DFT results

Task: estimate the hybrid DFT (HSE06) result for the point defect W_Ta in γ′-Co3Ta (substituted fraction x = 1/8).
Answer: density of states within about 0.4 eV of the Fermi level 0.426 states/eV per atom

Task: estimate the hybrid DFT (HSE06) result for tetragonal CoRu3Ca2B4 (P-4m2).
Answer: density of states within about 0.4 eV of the Fermi level 0.232 states/eV per atom

Task: estimate the hybrid DFT (HSE06) result for Sr2Ni4Mg3Zn3 (Cmmm).
Answer: density of states within about 0.4 eV of the Fermi level 0.400 states/eV per atom, shear modulus (Hill average) 30.84 GPa, Young's modulus (Hill average) 79.30 GPa, highest zone-centre vibration of the computed cell 350.1 cm⁻¹, Poisson's ratio (Hill average) 0.285 and longitudinal speed of sound in a polycrystal 4.506 km/s

Q: What does DFT (r2SCAN) give for the point defect Lu_Ti in rhombohedral Ni4Ti3 (R-3) (substituted fraction x = 1/12)?
A: The density of states within about 0.4 eV of the Fermi level is 0.750 states/eV per atom.

Q: What does MS-B86bl give for the point defect Ce_Nb (4-fold site) in gamma-Nb4N3 (25% Ce doping)?
A: The density of states within about 0.4 eV of the Fermi level is 0.819 states/eV per atom.

Task: estimate the rVV10 result for the point defect Pb_As in monoclinic AsP (P2_1/m) (substituted fraction x = 1/16).
Answer: density of states within about 0.4 eV of the Fermi level 0.159 states/eV per atom

Q: What does DFT-PBEsol give for the point defect Ga_Pd^{0} in orthorhombic GaPd2Sc2 (Immm) (supercell of 30 atoms)?
A: The density of states within about 0.4 eV of the Fermi level is 0.704 states/eV per atom.

Task: estimate the SCAN+rVV10 result for the point defect Ga_Al (next to 8 Al and 6 Cr) in tetragonal Al3Cr4 (I4/mmm) (substituted fraction x = 1/15) (remark: doubtful).
Answer: density of states within about 0.4 eV of the Fermi level 0.339 states/eV per atom, spin polarisation near the Fermi level 34.62 %, net spin moment of the cell 5.071 μB and largest spin moment on one atom 2.031 μB

Q: What does DFT-PBEsol give for the point defect Ag_Ni in cubic NiPd7 (Fm-3m) (substituted fraction x = 1/4) (remark: doubtful)?
A: The density of states within about 0.4 eV of the Fermi level is 1.568 states/eV per atom, the net spin moment of the cell is 8.571 μB and the largest spin moment on one atom is 0.985 μB.

Task: estimate the BEEF-vdW result for trigonal NiPtBa6 (P-31c).
Answer: density of states within about 0.4 eV of the Fermi level 0.876 states/eV per atom

Q: What does r2SCAN+rVV10 give for monoclinic Zn7AlSc2Ca2 (P2_1) (intermediate defect pair) (remark: doubtful: the average over energy may be far from the value at the Fermi level itself, and can even change the other way)?
A: The density of states within about 0.4 eV of the Fermi level is 0.477 states/eV per atom.

Task: estimate the DFT-PBEsol result for the point defect Pb_Nb in rhombohedral Nb3ZrMg4N8 (R-3m) (substituted fraction x = 1/6).
Answer: density of states within about 0.4 eV of the Fermi level 0.280 states/eV per atom

Q: What does DFT (r2SCAN) give for the point defect Si_Ge (next to 3 Pd) in hexagonal CuPdLa2Ge2 (P-6m2) (25% Si doping)?
A: The density of states within about 0.4 eV of the Fermi level is 0.552 states/eV per atom.

Q: What does hybrid DFT (HSE06) give for the point defect Sn_Al in tetragonal Al2ZrSc9 (P4/mmm) (substituted fraction x = 1/4)?
A: The density of states within about 0.4 eV of the Fermi level is 0.966 states/eV per atom.

Q: What does DFT (LDA) give for Ir4AgCu (Amm2)?
A: The density of states within about 0.4 eV of the Fermi level is 1.209 states/eV per atom.

Task: estimate the r2SCAN-L result for V substituting for Sn in Ta3Sn (Pm-3n) (1 in 8).
Answer: density of states within about 0.4 eV of the Fermi level 0.935 states/eV per atom

Task: estimate the SOGGA11 result for a neutral B vacancy in Rh2ZnB (P21/m) (32-atom cell).
Answer: density of states within about 0.4 eV of the Fermi level 0.484 states/eV per atom

Q: What does hybrid DFT (HSE06) give for the point defect V_Cu^{0} (site 7 of 7) in orthorhombic SnAlCu14 (Amm2) (supercell of 48 atoms)?
A: The density of states within about 0.4 eV of the Fermi level is 0.232 states/eV per atom.

Q: What does DFT-PBEsol give for the point defect Hf_i^{0} in rhombohedral NbZr3Hf3N8 (R-3m) (supercell of 30 atoms)?
A: The density of states within about 0.4 eV of the Fermi level is 0.290 states/eV per atom.

Q: What does hybrid DFT (HSE06) give for orthorhombic Ti3WO8 (Pmm2)?
A: The density of states within about 0.4 eV of the Fermi level is 0.141 states/eV per atom, the spin polarisation near the Fermi level is 76.02 % and the largest spin moment on one atom is 0.644 μB.

Task: estimate the DFT-PBEsol result for Cd substituting for Al in fluorite-type PtAl2 (Fm-3m) (1 in 16).
Answer: density of states within about 0.4 eV of the Fermi level 0.386 states/eV per atom

Task: estimate the HISS result for Al substituting for Zn (site 2 of 2) in MgRh5Zn4 (P4/mmm) (1 in 16) (remark: doubtful: the average over energy may be far from the value at the Fermi level itself, and can even change the other way).
Answer: density of states within about 0.4 eV of the Fermi level 0.314 states/eV per atom

Task: estimate the vdW-DF-C09 result for orthorhombic GaAg3Ba4 (Pmm2).
Answer: density of states within about 0.4 eV of the Fermi level 0.754 states/eV per atom

Task: estimate the DFT (LDA) result for the point defect P_C in hexagonal Sc4GeC2Bi (P-6m2) (substituted fraction x = 1/8) (remark: doubtful: the cells may differ in a second way, such as a distortion that only some of them made, so their differences needn't come from the stated change).
Answer: density of states within about 0.4 eV of the Fermi level 0.321 states/eV per atom

Task: estimate the hybrid DFT (HSE06) result for tetragonal RuMoNb2 (P4/mmm).
Answer: density of states within about 0.4 eV of the Fermi level 0.316 states/eV per atom

Q: What does vdW-DF-C09 give for the point defect As_Se (next to 1 Nb and 2 Ti) in a sheet of TiNb2Se6 (substituted fraction x = 1/18)?
A: The density of states within about 0.4 eV of the Fermi level is 0.494 states/eV per atom.

Task: estimate the mTASK result for monoclinic GaZn8Mg3 (Cm).
Answer: density of states within about 0.4 eV of the Fermi level 0.235 states/eV per atom

Task: estimate the hybrid DFT (HSE06) result for hexagonal In3Ca (P6_3/mmc).
Answer: density of states within about 0.4 eV of the Fermi level 0.449 states/eV per atom

Task: estimate the SCAN+rVV10 result for tetragonal SnIn2Ag12 (I4/m).
Answer: density of states within about 0.4 eV of the Fermi level 0.258 states/eV per atom

Q: What does hybrid DFT (HSE06) give for the point defect Zr_i^{0} in cubic Zr4As3 (I-43d) (supercell of 28 atoms)?
A: The density of states within about 0.4 eV of the Fermi level is 0.426 states/eV per atom.

Task: estimate the DFT-PBEsol result for Ti3Pt (Pm-3n).
Answer: density of states within about 0.4 eV of the Fermi level 1.211 states/eV per atom

Q: What does hybrid DFT (HSE06) give for Ta substituting for Y in Y2HfN3 (I4/mmm) (1 in 10)?
A: The density of states within about 0.4 eV of the Fermi level is 0.171 states/eV per atom.